Calculated properties

Within MACE-MPA-0 (machine-learned potential), BaCa2LaNi (P4/mmm, no. 123) is found to have a frequency of the lowest Γ-point optical mode (negative values denote imaginary frequencies) of 32.74 1/cm.
BiTe2 (P-1, no. 2) was studied in SCAN+rVV10, where its ΔHf equals -0.07 eV per atom.
Within MACE-MPA-0 (machine-learned potential), Ba5OSe4 (Immm, no. 71) is found to have a mean atomic volume of 34.2 Å³/atom.
Al3PSb2 (P3m1, no. 156) (uniaxial strain ∥ [0001]: +0.8%) was studied in hybrid DFT (HSE06), where its calculated energy band gap equals 0.91 eV.
CaCdF4 (I41/amd) was studied in DFT (PBEsol), where its bulk modulus B0 equals 97 GPa.
SrMnF6 (R-3m) was studied in vdW-DF-C09 (remark: doubtful: it includes the strain energy of another functional's geometry), where its ΔHf equals -3.24 eV per atom.
Y4N2Br3Cl3 (Cm) was studied in PET-OMAD-S (machine-learned potential), where its Hill-averaged shear modulus GH equals 11.80 GPa, its E_Hill equals 28.79 GPa, its highest zone-center phonon frequency of the computed cell equals 593.7 1/cm, its energy of mixing ΔE_mix (reference states: Y2NCl3 and Y2NBr3, both in space group C2/m) equals 0.803 meV atom⁻¹, its ν_VRH equals 0.220 and its polycrystalline longitudinal sound velocity equals 2.805 km/s.
MnFe2Co3Si6 (C2/m, no. 12) was studied in PET-OMat-S (machine-learned potential), where its ΔHf equals -0.46 eV per atom.
Within DFT (PBEsol), SnZn3TeSe3 (Pm, no. 6) is found to have a static relative permittivity of 14.4.
Within r2SCAN+rVV10, Sc2Co3Ga (R-3m, no. 166) (+1% [1-100] uniaxial strain, lateral dimensions fixed) is found to have a DOS within ~0.2 eV of EF of 1.129 states/eV per atom, a strain energy of 1.113 meV atom⁻¹ and a longitudinal stress in uniaxial tension (+) or compression (−) of 2.524 GPa.
SrCdSn (P63mc, no. 186) was studied in vdW-DF-cx, where its ΔHf equals -0.60 eV per atom.
Within PBEsol+SOC, vanadium dioxide(R) is found to have a DOS within ~0.2 eV of EF of 0.503 states/eV per atom, a largest local magnetic moment (spin contribution) of 1.012 μB and a maximum on-site orbital magnetic moment (absolute value) of 0.021 μB.
Within DFT-LDA, Ag2LuGaSe2Te2 (C2, no. 5) (remark: doubtful: it includes the strain energy of another functional's geometry) is found to have a ΔHf of -0.48 eV per atom.
Within DFT (PBEsol), SrYScTe4 (P2/m) (+1.6% biaxial strain in the (001) plane) is found to have a frequency of the lowest Γ-point optical mode (negative values denote imaginary frequencies) of 44.97 1/cm.
ordered LiBa0.5Ca0.5P (P-3m1, no. 164) was studied in DFT (PBEsol), where its effective mass of electrons equals 0.45 m0.
Within TASK, CaMgC3 (Pmn21, no. 31) is found to have a direction-averaged hole mass mh (harmonic mean) of 1.251 m0.